## Zr(0001) on a C40-structured NbSi₂(0001) substrate
r2SCAN+rVV10 results
remark: this method failed its lab check
work of separation: 4.27 J/m²
work of adhesion (at most twice the metal's surface energy): 3.90 J/m²
contact angle: 0 degrees

## P3121 Se(10-10) on Pa-3 MgTe2(100)
r2SCAN+rVV10 results
work of separation: 0.24 J/m²
shortest distance across: 3.13 Å
interface dipole: 0.06 eV

## orthorhombic PdSe₂(001) covered by rhombohedral Ni₃Se₂(101̄1)
r2SCAN+rVV10 with HSE06 band edges results
remark: this method failed a lab check: a barrier's change between two metals on one substrate
hole barrier: 0.30 eV

## Fd-3m La2Hf2O7(110) on Fm-3m Li2Te(110)
r2SCAN+rVV10 results
work of separation: 0.63 J/m²
shortest distance across: 1.83 Å
interface dipole: -0.65 eV

## cubic CdS(110) covered by tetragonal VNi₃(001)
r2SCAN+rVV10 with HSE06 band edges results
remark: this method failed a lab check: a barrier's change between two metals on one substrate
electron barrier: -0.09 eV
hole barrier: 2.20 eV

## crystalline MoN/a-ZrO₂, interfacial oxygen 4.5 nm⁻²
r2SCAN results
remark: a learned potential made the glass; this method failed its lab check
effective work function: 4.928 eV

## cubic LaPd₃(111)/rhombohedral RbLuO₂(0001)
r2SCAN+rVV10 results
remark: this method failed a lab check: work of separation
work of separation: 0.46 J/m²

## interface of CaZrO₃ with SrZrO₃, strained to SrZrO₃ (001)
a dielectric-dependent hybrid + SOC results
remark: this method failed a lab check: barrier for electrons
electron barrier from the first layer into the second: -0.154 eV

## Cu₂Sb/AlN(0001̄)
r2SCAN results
interface energy: 1.83 J/m²

## TaPt₂/Si(111)
r2SCAN results
interface energy: 0.07 J/m²

## cubic PtP₂(100) covered by orthorhombic PtSi(100)
r2SCAN+rVV10 with HSE06 band edges results
remark: this method failed a lab check: a barrier's change between two metals on one substrate
electron barrier: 0.98 eV
hole barrier: 0.78 eV

## pyrochlore Bi₂Ru₂O₇(111)/body-centered cubic K(111)
r2SCAN+rVV10 results
work of separation: 1.91 J/m²
shortest distance across: 2.50 Å
contact potential: 3.24 eV

## tetragonal LaOCl(001)/hexagonal Ti(101̄0)
r2SCAN+rVV10 results
remark: this method missed its lab check
static permittivity of the film along the normal: 10.5

## ScSe/β-Ga₂O₃(100)
r2SCAN with HSE06 band edges results
remark: this method failed its lab check
electron barrier: -0.25 eV
hole barrier: 4.44 eV

## crystalline WN/a-Al₂O₃, interfacial oxygen 4.5 nm⁻²
r2SCAN with HSE06 band edges results
remark: a learned potential made the glass; doubtful
hole barrier: 3.11 eV

## Cd on AlGaN2(0001)
r2SCAN with HSE06 band edges results
remark: this method failed its lab check
electron barrier: 1.40 eV
hole barrier: 2.78 eV

## interface of LaAlO₃ with Ag₀.₅Na₀.₅TaO₃, strained to LaAlO₃ (001)
a dielectric-dependent hybrid + SOC results
remark: this method failed a lab check: barrier for electrons
electron barrier from the first layer into the second: -1.664 eV

## bixbyite Lu₂O₃(100) covered by cubic HfN(100)
r2SCAN+rVV10 with HSE06 band edges results
remark: this method failed a lab check: a barrier's change between two metals on one substrate
electron barrier: 0.87 eV
hole barrier: 4.85 eV

## N_Si at the C54-TiSi₂(010)/Si(001) interface, 1.35×10¹⁴ per cm²
HSE06 results
remark: another sort of site lies lower; a nearly equal site gives another shift; an idealized interface; the same calculation in r2SCAN failed its lab check
shift of the electron barrier (doped less clean): 0.32 eV

## rhombohedral AlF₃(011̄2)/fcc Ni(100)
r2SCAN+rVV10 results
remark: this method missed its lab check
electronic permittivity of the film along the normal: 1.98

## Li(110) on a rock salt-structured ZrC(001) substrate
r2SCAN+rVV10 results
work of separation: 1.60 J/m²
work of adhesion (at most twice the metal's surface energy): 1.10 J/m²
contact angle: 0 degrees
spacing: 1.94 Å

## Sn/SiGe(110)
r2SCAN with HSE06 band edges results
electron barrier: 0.80 eV
hole barrier: 0.24 eV

## F-43m AlSb(100) on P-4m2 InGaAs2(100) [zincblende (110)]
r2SCAN+rVV10 results
work of separation: 1.33 J/m²
shortest distance across: 2.39 Å
interface dipole: 0.68 eV

## MoTeSe/PtTeSe bilayer
r2SCAN+rVV10 with HSE06 band edges results
electron barrier from the lower sheet into the upper: 0.289 eV

## a-Hf₀.₉Sr₀.₁O₁.₆₃N₀.₁₈ on 4H-SiC
r2SCAN with hybrid band edges results
remark: a learned potential made the glass
hole barrier: 1.781 eV

## Ag(001) on a wolframite-structured MgWO₄(010) substrate
r2SCAN+rVV10 results
spacing: 2.42 Å

## R3m ZrCl2(0001) on P-4m2 HgCdTe2(100) [zincblende (110)]
r2SCAN+rVV10 with HSE06 band edges results
valence offset (film less substrate): 0.70 eV
conduction offset (film less substrate): 1.63 eV

## C49-TiSi₂(010)/Si(001) interface with Bi substituted for Si, 1.69×10¹⁴ per cm²
r2SCAN results
remark: the contact is strongly strained; the reference site may not be converged; a lone dopant may differ; an idealized interface; this method failed its lab check
partition energy (inside C49-TiSi2 less inside Si): 1.68 eV

## interface of Al₀.₁₈₇₅Ga₀.₈₁₂₅As₀.₂₅P₀.₇₅ with GaP₀.₆₈₇₅As₀.₃₁₂₅, strained to GaAs₀.₃₇₅P₀.₆₂₅ (110)
HSE06 + SOC results
electron barrier from the first layer into the second: 0.110 eV
hole barrier from the first layer into the second: -0.145 eV
calculated first layer's gap: 2.103 eV
calculated second layer's gap: 2.068 eV

## rhombohedral BaTiO₃(112̄0)/rhombohedral BaGeF₆(011̄2)
r2SCAN+rVV10 results
work of separation: 1.05 J/m²
shortest distance across: 2.23 Å
interface dipole: 0.06 eV

## YPd₃/InP(100)
r2SCAN with HSE06 band edges results
remark: this method failed its lab check
electron barrier: 0.41 eV
hole barrier: 0.93 eV

## AlN/GaN(0001) heterostructure with an interfacial N atom replaced by S, 2.85×10¹⁴ per cm²
HSE06 results
energy relative to the main interface site (in place of N, in the interior of GaN): 0.00 eV
energy relative to the main interface site (in place of N, in the fourth atomic layer of GaN): 0.00 eV
energy relative to the main interface site (in place of N, in the second atomic layer of GaN): 0.07 eV
energy relative to the main interface site (in place of N, in the interior of AlN): 0.56 eV